Relaxed structures from a DFT study of interstitial O near the interface of amorphous Al2O3 on amorphous In3GaZn2O8

They can include metastable forms and reference structures, such as a clean host or a free molecule. Learned potentials proposed many of the starting structures, and made any amorphous part.

A periodic cell (Al52Ga10In30O159Zn20), relaxed in r2SCAN:
271
Lattice="11 0 0 0 11 0 0 0 26.1985" pbc="T T T"
O 0.322 10.042 0.206
O 7.518 9.418 0.265
In 8.237 3.506 0.402
O 5.485 7.078 0.545
Zn 6.921 0.187 0.824
Zn 3.603 0.31 0.784
In 2.447 3.718 0.801
Ga 5.698 5.214 1.039
O 9.139 5.197 1.03
In 3.434 7.406 1.092
In 9.389 9.089 1.085
O 6.014 3.17 1.171
O 1.293 7.711 1.152
In 0.009 6.044 1.424
O 3.828 5.157 1.451
Zn 0.007 2.29 1.638
O 9.139 2.205 1.713
O 3.265 9.636 1.738
O 3.28 1.976 1.975
Zn 1.327 9.698 1.961
O 0.949 3.871 2.325
O 5.837 0.089 2.445
O 9.43 7.469 2.418
O 0.846 0.717 2.605
O 8.845 10.486 2.587
In 5.33 2.103 2.805
O 6.469 5.631 2.764
Zn 8.408 5.7 2.759
O 3.909 7.234 3.153
Zn 4.162 5.178 3.448
Ga 2.321 1.475 3.516
Zn 8.859 2.701 3.539
Ga 10.3 0.022 3.577
O 0.549 6.46 3.61
O 0.239 9.382 3.65
In 4.26 9.409 3.578
O 7.153 1.939 3.958
O 9.409 4.481 4.037
Ga 10.189 7.698 4.134
O 4.716 3.499 4.228
O 6.138 8.897 4.218
In 7.249 10.675 4.159
O 3.517 0.298 4.319
In 0.627 4.389 4.344
Zn 2.293 7.074 4.29
O 10.037 1.486 4.613
In 6.414 6.872 4.607
O 2.647 5.247 4.822
O 1.769 2.535 4.916
O 8.536 7.111 5.025
O 2.94 8.653 5.238
Zn 1.188 9.444 5.391
In 6.313 2.85 5.648
O 8.871 10.146 5.555
O 6.846 4.973 5.698
O 10.848 8.056 5.914
O 6.347 0.459 6
Zn 4.31 0.469 6.067
In 8.951 4.968 6.088
In 3.146 3.858 6.198
O 0.101 4.813 6.328
O 5.148 6.9 6.29
In 9.163 1.028 6.485
Zn 1.19 1.552 6.553
O 4.514 2.342 6.629
O 8.133 2.931 6.763
In 8.889 8.394 6.864
O 1.192 10.621 6.87
Zn 0.387 6.537 7.093
In 3.879 8.226 7.146
Zn 5.862 5.453 7.339
O 10.623 1.943 7.543
O 4.294 10.269 7.625
O 2.122 2.823 7.748
O 9.361 6.406 7.672
O 1.785 7.731 7.89
O 7.168 8.713 7.994
In 6.429 10.734 8.016
O 4.172 4.696 8.088
Ga 0.936 9.445 8.232
O 8.36 0.522 8.386
In 3.995 2.531 8.717
O 10.177 9.131 8.792
O 5.949 1.694 8.92
In 7.784 2.752 8.867
O 6.833 4.801 8.932
In 0.386 3.007 9.112
Zn 8.642 5.577 9.273
O 4.373 8.009 9.258
O 9.451 3.831 9.714
Zn 2.284 7.485 9.837
In 6.566 8.149 9.933
O 1.81 9.633 9.856
In 3.95 10.092 9.876
O 3.253 1.059 10.005
In 4.823 5.189 10.066
In 9.277 0.057 10.175
O 6.074 10.194 10.193
Ga 10.16 8.032 10.346
O 10.855 1.334 10.402
O 1.843 3.725 10.402
O 8.506 7.184 10.419
O 0.53 6.881 10.623
Zn 1.495 0.424 10.678
O 4.635 3.233 10.728
Zn 5.961 1.616 10.925
O 7.96 1.65 10.879
O 3.208 6.294 11.073
O 6.019 6.476 11.171
O 9.858 9.5 11.516
Ga 3.007 2.738 11.581
In 9.245 2.927 11.865
In 1.434 5.294 11.858
O 3.733 9.526 12.008
Zn 7.88 6.366 12.153
O 2.107 1.28 12.333
In 4.491 7.469 12.309
O 10.849 3.994 12.439
O 7.965 4.511 12.6
O 5.299 1.228 12.684
O 6.253 8.574 12.664
Zn 5.515 10.344 12.783
O 2.905 4.069 12.859
O 10.018 1.387 13.301
Ga 9.924 8.955 13.297
O 8.705 7.555 13.495
Ga 0.836 1.438 13.611
In 2.456 9.478 13.645
O 0.628 8.377 13.72
O 0.913 5.66 14.026
O 3.392 7.537 14.006
Ga 5.888 2.044 14.198
O 5.679 3.891 14.234
Al 10.962 4.218 14.167
Al 7.522 4.203 14.281
Zn 3.843 4.473 14.383
O 7.7 2.403 14.46
In 7.139 8.521 14.568
O 1.304 10.948 14.586
O 0.937 2.877 14.745
O 6.348 10.468 14.661
O 9.403 9.916 14.813
Al 0.756 7.095 14.944
O 9.446 4.483 15.049
In 9.145 1.071 15.215
O 7.277 5.701 15.34
O 3.064 9.4 15.716
O 5.241 1.581 15.927
O 4.044 5.779 15.897
Al 8.965 5.98 15.943
O 10.21 7.258 15.851
Al 3.637 7.651 15.851
O 5.617 7.695 15.92
O 1.919 6.903 16.225
Al 6.139 0.073 16.282
O 3.008 3.538 16.288
Al 9.765 8.962 16.306
Al 1.819 10.532 16.279
Al 5.765 5.869 16.378
Al 1.231 2.649 16.509
O 8.077 8.464 16.609
O 10.391 2.062 16.692
Al 2.373 5.208 16.691
O 7.825 0.394 16.788
O 2.067 1.152 16.883
O 0.275 9.735 16.944
Al 4.537 2.878 16.96
O 0.643 4.331 17.026
O 5.729 4.197 17.212
Al 9.769 3.595 17.363
O 5.481 9.862 17.378
O 8.881 5.181 17.525
Al 6.526 8.3 17.469
O 8.032 2.895 17.794
O 3.849 7.775 17.848
O 6.611 6.436 17.947
Al 7.261 4.469 18.093
O 2.576 10.272 18.224
Al 7.902 1.244 18.336
Al 4.079 9.427 18.346
O 2.534 5.329 18.449
O 4.203 2.056 18.463
Al 2.538 1.154 18.722
Al 0.817 9.652 18.687
O 1.422 2.6 18.799
Al 2.691 6.999 18.928
Al 1.08 4.4 19.065
O 6.455 0.629 19.159
O 10.186 3.52 19.161
O 1.303 8.026 19.158
O 6.825 8.6 19.219
O 10.131 9.128 19.288
O 9.306 0.917 19.369
O 0.017 5.788 19.433
Al 10.869 1.881 19.528
O 0.763 0.241 19.568
Al 7.199 6.876 19.66
O 7.487 4.751 19.846
Al 9.415 5.063 19.938
Al 10.638 7.469 19.904
Al 5.067 1.57 19.977
O 8.901 6.835 20.024
O 4.516 9.399 20.131
Al 6.353 10.032 20.282
Al 9.456 10.393 20.272
O 3.338 0.908 20.406
O 3.404 6.854 20.532
O 5.933 6.449 20.826
O 1.775 4.355 20.893
O 5.922 2.847 20.978
O 7.946 10.242 21.075
Al 6.145 4.683 21.245
O 0.396 1.946 21.273
Al 4.811 7.784 21.322
O 5.549 0.395 21.391
Al 0.917 0.24 21.495
O 2.025 9.864 21.534
Al 3.759 10.493 21.489
O 9.823 4.651 21.619
Al 2.903 5.546 21.578
O 0.105 7.466 21.626
O 10.373 10.444 21.763
O 4.362 4.618 21.978
O 6.133 8.825 21.966
Al 1.335 3.131 22.087
Al 6.49 1.694 22.318
Al 1.663 8.198 22.37
Al 0.086 5.777 22.515
O 3.575 8.36 22.566
O 8.151 2.297 22.705
Al 7.513 9.595 22.653
O 7.155 4.853 22.798
O 1.867 6.34 22.772
O 2.766 2.445 22.946
Al 8.803 4.116 22.974
Al 4.162 3.468 23.277
O 3.963 10.947 23.303
O 1.022 0.493 23.434
O 0.616 4.066 23.352
Al 10.374 9.967 23.435
O 8.911 8.88 23.485
O 6.99 0.09 23.575
O 5.532 2.425 23.699
O 9.769 5.881 23.75
O 5.019 6.525 23.844
Al 2.66 0.928 23.896
O 0.706 8.833 23.862
Al 6.472 5.726 24.202
Al 4.086 7.913 24.18
Al 8.547 1.511 24.263
Al 9.174 7.35 24.428
Al 5.379 10.775 24.357
O 9.813 0.301 24.564
O 9.329 3.351 24.61
O 3.845 4.334 24.794
O 5.328 9.08 24.836
O 7.494 7.05 24.869
Al 0.062 3.813 24.982
Al 0.532 0.569 25.335
O 2.764 7.991 25.331
O 3.862 3.021 25.547
O 6.494 4.535 25.533
O 2.342 0.554 25.558
O 7.453 1.766 25.648
Al 5.716 2.545 25.592
Al 0.975 8.391 25.619
O 10.214 7.743 25.796
Al 6.489 8.166 25.824
O 5.196 0.727 25.851
O 0.447 2.287 25.876
O 0.932 4.92 26.043

A periodic cell (Al52Ga10In30O159Zn20, charge -1, net moment 1 μB), relaxed in r2SCAN:
271
Lattice="11 0 0 0 11 0 0 0 26.1985" pbc="T T T"
O 0.245 10.013 0.245
O 7.505 9.405 0.284
In 8.313 3.42 0.357
O 5.393 7.121 0.386
In 2.547 3.606 0.635
Zn 3.588 0.247 0.752
Zn 6.872 0.168 0.762
O 5.924 3.261 0.986
Ga 5.723 5.3 1.019
O 9.309 5.05 1.102
In 3.393 7.406 1.081
O 1.261 7.689 1.131
In 9.377 9.055 1.082
O 3.826 5.145 1.363
In 0.133 5.945 1.433
Zn 0.069 2.312 1.606
O 9.195 2.148 1.71
O 3.256 9.593 1.759
O 3.318 1.947 1.937
Zn 1.318 9.72 1.933
O 1.052 3.879 2.287
O 5.845 0.1 2.437
O 9.444 7.438 2.409
O 0.874 0.734 2.599
O 8.85 10.449 2.613
In 5.393 2.139 2.677
O 6.512 5.697 2.715
Zn 8.451 5.689 2.713
O 3.918 7.189 3.135
Zn 4.103 5.127 3.379
Ga 10.324 0.033 3.531
Ga 2.362 1.493 3.497
Zn 8.903 2.689 3.522
O 0.574 6.45 3.617
O 0.253 9.383 3.64
In 4.252 9.398 3.587
O 7.174 1.962 3.898
O 9.435 4.466 4.035
O 4.75 3.479 4.119
Ga 10.198 7.692 4.114
In 7.251 10.68 4.133
O 6.132 8.897 4.214
O 3.471 0.264 4.336
In 0.646 4.37 4.318
Zn 2.312 7.058 4.297
O 10.054 1.462 4.614
In 6.411 6.863 4.581
O 2.668 5.227 4.816
O 1.783 2.536 4.909
O 8.537 7.101 5.018
O 2.943 8.633 5.238
Zn 1.194 9.451 5.377
In 6.301 2.857 5.584
O 8.823 10.142 5.589
O 6.839 4.971 5.675
O 10.845 8.061 5.901
O 6.334 0.492 5.969
Zn 4.302 0.503 6.051
In 8.957 4.96 6.071
In 3.094 3.892 6.257
O 0.13 4.814 6.313
O 5.161 6.91 6.289
In 9.155 1.026 6.477
Zn 1.173 1.549 6.531
O 4.503 2.39 6.6
O 8.116 2.93 6.739
In 8.876 8.382 6.847
O 1.182 10.62 6.865
Zn 0.386 6.543 7.074
In 3.888 8.236 7.144
Zn 5.858 5.447 7.325
O 10.611 1.968 7.523
O 4.296 10.288 7.611
O 9.359 6.392 7.659
O 2.116 2.791 7.766
O 1.783 7.734 7.884
O 7.165 8.718 7.996
In 6.428 10.738 7.988
O 4.155 4.708 8.096
Ga 0.929 9.445 8.228
O 8.353 0.534 8.383
In 4 2.524 8.716
In 7.778 2.752 8.85
O 10.172 9.13 8.793
O 5.945 1.693 8.909
O 6.823 4.801 8.922
In 0.376 2.991 9.124
Zn 8.636 5.574 9.267
O 4.369 8.023 9.254
O 9.44 3.825 9.71
Zn 2.278 7.491 9.834
In 6.562 8.16 9.935
O 1.809 9.635 9.85
In 3.95 10.097 9.879
O 3.255 1.06 10.018
In 4.821 5.19 10.073
In 9.265 0.052 10.171
O 6.075 10.207 10.182
O 10.857 1.311 10.388
O 1.841 3.721 10.404
O 8.501 7.182 10.412
Ga 10.155 8.033 10.35
O 0.524 6.881 10.617
Zn 1.498 0.415 10.701
O 4.633 3.231 10.722
Zn 5.96 1.601 10.922
O 7.957 1.647 10.877
O 3.204 6.301 11.069
O 6.011 6.49 11.168
O 9.844 9.501 11.518
Ga 3.006 2.74 11.592
In 9.225 2.924 11.884
In 1.431 5.294 11.857
O 3.719 9.535 12.015
Zn 7.873 6.376 12.154
O 2.095 1.288 12.348
In 4.481 7.475 12.32
O 10.848 3.978 12.43
O 7.938 4.516 12.58
O 5.288 1.238 12.686
O 6.239 8.584 12.672
Zn 5.497 10.352 12.811
O 2.915 4.08 12.862
O 10.017 1.394 13.32
Ga 9.913 8.968 13.309
O 8.687 7.57 13.489
Ga 0.836 1.443 13.648
O 0.62 8.386 13.711
In 2.45 9.487 13.67
O 0.892 5.676 13.993
O 3.39 7.544 14.017
Ga 5.873 2.059 14.206
O 5.663 3.903 14.228
Al 10.957 4.224 14.159
Al 7.511 4.216 14.271
O 7.691 2.411 14.444
Zn 3.815 4.465 14.425
In 7.123 8.522 14.585
O 1.292 10.949 14.615
O 6.35 10.481 14.662
O 0.943 2.899 14.76
O 9.399 9.923 14.828
Al 0.745 7.098 14.934
O 9.424 4.509 14.993
In 9.133 1.086 15.235
O 7.256 5.709 15.331
O 3.056 9.406 15.726
O 10.195 7.26 15.833
O 5.228 1.588 15.932
O 4.032 5.789 15.923
Al 8.951 5.981 15.927
Al 3.626 7.657 15.878
O 5.607 7.689 15.929
O 1.907 6.915 16.209
Al 6.136 0.083 16.289
O 3.001 3.561 16.319
Al 9.758 8.959 16.321
Al 1.808 10.531 16.326
Al 5.755 5.86 16.394
Al 1.229 2.678 16.542
O 8.065 8.459 16.619
O 10.383 2.096 16.69
Al 2.364 5.244 16.74
O 7.819 0.404 16.796
O 2.041 1.167 16.896
Al 4.516 2.865 16.994
O 0.642 4.371 17.035
O 0.262 9.711 16.983
O 5.718 4.183 17.221
Al 9.754 3.603 17.398
O 5.476 9.86 17.351
O 8.862 5.178 17.497
Al 6.502 8.295 17.481
O 8.024 2.893 17.795
O 3.852 7.789 17.883
O 6.597 6.414 17.963
Al 7.252 4.464 18.108
O 2.546 10.269 18.196
Al 7.874 1.248 18.359
Al 4.076 9.463 18.351
O 4.164 2.028 18.483
O 2.538 5.382 18.493
Al 0.839 9.648 18.745
Al 2.485 1.149 18.768
O 1.409 2.641 18.789
Al 1.085 4.437 19.098
Al 2.785 7.022 19.068
O 6.426 0.64 19.161
O 10.167 3.536 19.174
O 6.785 8.581 19.22
O 1.354 8.023 19.256
O 9.293 0.929 19.375
O 10.992 5.8 19.448
O 10.164 9.136 19.353
Al 10.858 1.9 19.53
O 0.769 0.286 19.552
Al 7.181 6.88 19.681
O 7.513 4.716 19.856
Al 10.637 7.47 19.946
Al 5.009 1.527 20.007
Al 9.399 5.067 19.975
O 8.886 6.845 20.038
O 4.477 9.573 20.068
Al 6.278 9.995 20.295
Al 9.452 10.417 20.295
O 3.283 0.922 20.462
O 3.508 6.807 20.671
O 5.902 2.852 20.946
O 1.777 4.396 20.9
O 6.004 6.378 20.897
O 7.923 10.2 21.041
O 0.377 2.005 21.256
Al 6.173 4.631 21.294
O 5.573 0.39 21.423
O 1.907 9.874 21.51
Al 3.671 10.428 21.532
Al 0.917 0.329 21.59
O 9.814 4.657 21.645
Al 2.926 5.496 21.677
O 0.075 7.46 21.676
Al 4.911 7.511 21.762
O 10.342 10.547 21.802
O 6.106 8.82 21.942
Al 1.368 3.142 22.079
Al 6.506 1.706 22.231
O 4.392 4.604 22.167
Al 1.633 8.234 22.368
Al 0.084 5.77 22.546
O 3.526 8.525 22.56
Al 7.504 9.557 22.62
O 8.141 2.289 22.697
O 1.873 6.375 22.811
O 2.826 2.561 22.862
O 7.151 4.826 22.854
Al 8.809 4.128 23.021
O 3.868 0.016 23.319
O 0.64 4.089 23.343
O 8.905 8.817 23.401
Al 10.3 9.914 23.412
O 1.087 0.704 23.451
Al 4.231 3.441 23.523
O 5.025 6.791 23.532
O 7.094 0.028 23.604
O 5.5 2.114 23.659
O 9.742 5.849 23.774
O 0.697 8.908 23.869
Al 2.731 1.172 24.055
Al 8.452 1.371 24.207
Al 6.31 5.711 24.199
Al 4.03 8.113 24.188
Al 5.368 10.944 24.25
Al 9.098 7.32 24.396
O 9.807 0.248 24.546
O 9.366 3.324 24.61
O 7.368 7.178 24.694
O 5.252 4.347 24.822
O 5.293 9.221 24.808
Al 0.091 3.77 24.959
O 3.582 2.667 25.209
Al 0.529 0.521 25.28
O 2.72 7.997 25.325
Al 5.529 2.508 25.519
O 2.288 0.342 25.58
O 7.41 1.777 25.61
Al 0.919 8.398 25.61
O 10.158 7.739 25.742
Al 6.442 8.254 25.744
O 7.085 5.059 25.83
O 5.198 0.692 25.884
O 0.494 2.249 25.859
O 1.023 4.875 25.985

A periodic cell (Al52Ga10In30O159Zn20, net moment 2 μB), relaxed in r2SCAN:
271
Lattice="11 0 0 0 11 0 0 0 26.1985" pbc="T T T"
O 0.245 10.011 0.245
O 7.505 9.405 0.291
In 8.317 3.415 0.361
O 5.392 7.117 0.394
In 2.551 3.607 0.636
Zn 3.587 0.247 0.752
Zn 6.87 0.167 0.767
O 5.924 3.26 0.992
Ga 5.724 5.297 1.025
O 9.311 5.043 1.112
In 3.392 7.402 1.086
O 1.262 7.69 1.137
In 9.377 9.055 1.082
O 3.827 5.144 1.374
In 0.132 5.947 1.429
Zn 0.072 2.315 1.605
O 9.2 2.142 1.716
O 3.256 9.591 1.758
O 3.324 1.946 1.941
Zn 1.319 9.715 1.934
O 1.058 3.876 2.29
O 5.844 0.097 2.446
O 9.438 7.439 2.412
O 0.877 0.734 2.599
O 8.85 10.448 2.615
In 5.394 2.14 2.684
O 6.51 5.69 2.725
Zn 8.451 5.686 2.717
O 3.918 7.192 3.145
Zn 4.101 5.126 3.384
Ga 10.328 0.033 3.523
Ga 2.366 1.489 3.493
Zn 8.912 2.682 3.526
O 0.572 6.452 3.617
O 0.253 9.383 3.643
In 4.248 9.399 3.586
O 7.179 1.962 3.901
O 9.439 4.459 4.041
O 4.747 3.476 4.138
Ga 10.196 7.693 4.111
In 7.25 10.671 4.126
O 6.119 8.899 4.245
O 3.473 0.265 4.342
In 0.648 4.377 4.314
Zn 2.308 7.063 4.299
O 10.064 1.449 4.629
In 6.407 6.858 4.581
O 2.664 5.228 4.817
O 1.79 2.535 4.91
O 8.534 7.087 5.019
O 2.925 8.646 5.245
Zn 1.18 9.458 5.389
In 6.311 2.851 5.589
O 8.815 10.121 5.584
O 6.842 4.959 5.694
O 10.84 8.056 5.9
Zn 4.324 0.496 6.045
O 6.361 0.504 5.98
In 8.963 4.961 6.071
In 3.11 3.878 6.237
O 0.138 4.814 6.317
O 5.137 6.877 6.278
In 9.139 0.994 6.468
Zn 1.155 1.57 6.511
O 4.508 2.379 6.61
O 8.141 2.923 6.744
In 8.874 8.367 6.847
O 1.062 10.655 6.866
Zn 0.391 6.545 7.076
In 3.889 8.23 7.135
Zn 5.85 5.438 7.329
O 10.587 2.096 7.449
O 4.302 10.281 7.6
O 9.363 6.382 7.663
O 2.101 2.773 7.764
O 1.778 7.75 7.876
O 7.157 8.708 7.979
In 6.441 10.733 7.992
O 4.146 4.688 8.093
Ga 0.91 9.451 8.233
O 8.376 0.539 8.385
In 4.005 2.513 8.715
O 10.16 9.118 8.794
O 5.955 1.687 8.913
In 7.78 2.75 8.855
O 6.816 4.797 8.919
In 0.378 3.024 9.144
O 4.376 8.009 9.237
Zn 8.632 5.572 9.27
O 9.438 3.821 9.718
Zn 2.269 7.498 9.829
O 1.821 9.626 9.838
In 6.562 8.146 9.918
In 3.966 10.078 9.871
O 3.283 1.043 10.007
In 4.804 5.193 10.076
In 9.258 0.047 10.194
O 10.903 1.254 10.246
O 6.092 10.195 10.171
O 1.854 3.741 10.401
O 8.495 7.178 10.411
Ga 10.148 8.029 10.352
O 0.518 6.877 10.609
Zn 1.533 0.41 10.687
O 4.631 3.231 10.719
Zn 5.956 1.589 10.921
O 7.964 1.649 10.882
O 3.197 6.312 11.064
O 6.003 6.49 11.161
O 9.846 9.499 11.521
Ga 3.011 2.763 11.601
In 9.177 2.948 11.928
In 1.424 5.31 11.863
O 3.723 9.536 12.009
Zn 7.857 6.404 12.163
O 2.083 1.312 12.323
In 4.481 7.473 12.323
O 10.841 3.971 12.42
O 7.916 4.542 12.587
O 5.286 1.235 12.683
O 6.239 8.577 12.679
Zn 5.494 10.348 12.819
O 2.918 4.103 12.863
O 10.017 1.385 13.292
Ga 9.915 8.974 13.314
O 8.689 7.579 13.496
Ga 0.834 1.448 13.637
O 0.621 8.39 13.711
In 2.453 9.482 13.668
O 0.879 5.684 13.985
O 3.389 7.542 14.018
Ga 5.877 2.058 14.201
O 5.66 3.901 14.236
Al 10.951 4.229 14.152
Al 7.499 4.228 14.279
O 7.701 2.417 14.409
Zn 3.816 4.47 14.434
In 7.123 8.525 14.592
O 1.303 10.958 14.601
O 0.94 2.905 14.749
O 6.353 10.486 14.659
O 9.404 9.933 14.829
Al 0.743 7.103 14.935
O 9.42 4.514 14.99
In 9.133 1.09 15.225
O 7.255 5.717 15.338
O 3.057 9.409 15.723
O 10.195 7.267 15.836
O 5.234 1.594 15.926
O 4.034 5.795 15.929
Al 8.953 5.986 15.928
Al 3.626 7.661 15.88
O 5.608 7.695 15.935
O 1.905 6.915 16.208
Al 6.137 0.087 16.288
O 3.002 3.565 16.311
Al 9.759 8.967 16.322
Al 1.81 10.537 16.318
Al 5.755 5.868 16.402
Al 1.228 2.681 16.531
O 8.067 8.469 16.622
O 10.382 2.101 16.677
Al 2.368 5.247 16.741
O 7.82 0.415 16.79
O 2.042 1.172 16.889
Al 4.521 2.871 16.987
O 0.645 4.371 17.041
O 0.265 9.718 16.98
O 5.72 4.19 17.222
Al 9.754 3.604 17.395
O 5.479 9.867 17.354
O 8.869 5.184 17.5
Al 6.506 8.303 17.485
O 8.026 2.899 17.794
O 3.851 7.797 17.882
O 6.603 6.419 17.969
Al 7.255 4.471 18.108
O 2.547 10.276 18.195
Al 7.877 1.252 18.355
Al 4.078 9.471 18.351
O 4.168 2.033 18.474
O 2.537 5.385 18.496
Al 0.841 9.655 18.74
Al 2.491 1.155 18.761
O 1.409 2.637 18.79
Al 1.089 4.427 19.09
Al 2.787 7.027 19.064
O 6.431 0.646 19.162
O 10.171 3.538 19.174
O 6.791 8.584 19.225
O 1.35 8.024 19.253
O 10.163 9.137 19.347
O 9.294 0.93 19.373
Al 10.859 1.899 19.533
O -0.001 5.795 19.467
O 0.768 0.284 19.558
Al 7.182 6.883 19.684
O 7.517 4.722 19.858
Al 10.638 7.475 19.924
Al 5.014 1.537 19.998
Al 9.396 5.056 19.982
O 8.895 6.844 20.043
O 4.479 9.581 20.067
Al 6.28 10 20.296
Al 9.45 10.419 20.293
O 3.287 0.936 20.455
O 3.511 6.809 20.668
O 5.903 2.857 20.946
O 1.775 4.386 20.895
O 6.006 6.38 20.903
O 7.924 10.203 21.046
O 0.372 2.003 21.261
Al 6.173 4.633 21.297
O 5.569 0.395 21.421
O 1.925 9.883 21.512
Al 3.687 10.456 21.524
Al 0.917 0.327 21.588
O 9.807 4.645 21.652
Al 2.931 5.485 21.652
O 0.087 7.45 21.667
Al 4.911 7.511 21.772
O 10.35 10.531 21.799
O 6.101 8.825 21.947
Al 1.371 3.134 22.081
Al 6.5 1.71 22.232
O 4.387 4.603 22.169
Al 1.651 8.262 22.378
Al 0.068 5.744 22.554
O 3.52 8.508 22.576
Al 7.504 9.553 22.623
O 8.138 2.282 22.703
O 1.85 6.375 22.774
O 2.827 2.555 22.865
O 7.148 4.821 22.859
Al 8.796 4.106 23.025
O 3.871 0.012 23.319
O 0.648 4.091 23.345
O 8.911 8.813 23.398
Al 10.301 9.918 23.416
O 1.085 0.697 23.453
Al 4.23 3.439 23.528
O 5.029 6.786 23.538
O 7.092 0.021 23.611
O 5.5 2.115 23.663
O 9.742 5.855 23.774
O 0.696 8.902 23.865
Al 2.731 1.166 24.057
Al 8.439 1.353 24.212
Al 6.313 5.707 24.207
Al 4.035 8.105 24.2
Al 5.367 10.937 24.258
Al 9.096 7.321 24.403
O 9.804 0.245 24.549
O 9.368 3.329 24.614
O 7.369 7.177 24.703
O 5.25 4.346 24.828
O 5.29 9.217 24.821
Al 0.092 3.767 24.962
O 3.581 2.663 25.214
Al 0.528 0.52 25.284
O 2.714 7.976 25.323
Al 5.527 2.507 25.524
O 2.287 0.335 25.58
O 7.409 1.775 25.616
Al 0.918 8.395 25.613
O 10.161 7.736 25.747
O 7.086 5.054 25.836
Al 6.442 8.251 25.754
O 5.198 0.69 25.889
O 0.496 2.247 25.86
O 1.025 4.875 25.985
